methyl-functionalized amorphous SiO2 (model of SiOCH) with 2.8 Si-CH3/nm² and 1.4 OH/nm², (dimethylamino)dimethyl(3,3,3-trifluoropropyl)silane adsorbed, cell footprint 1.45 nm², gas pressure set to 10 Pa / transition-state theory on rev-vdW-DF2//r2SCAN+rVV10 (remark: not checked against measurements; one patch of a glass that a learned potential made; the slab may have a lower form) / log10(θ) at adsorption-desorption equilibrium for the intact molecule, 250 °C, reactions ignored: -7.1
bare Ru(0001), benzotriazole adsorbed, 1.01 nm² cell, gas at 10 Pa / transition-state theory on rev-vdW-DF2//r2SCAN+rVV10 (remark: this method missed its lab check on desorption) / log10(θ) at adsorption-desorption equilibrium for the intact molecule, 250 °C, reactions ignored: 0.0